Ti₂Pt₃S₅Se₅ (space group No. 8); r²SCAN (remark: doubtful: it includes the strain energy of another functional's geometry); enthalpy of formation: -0.82 eV/atom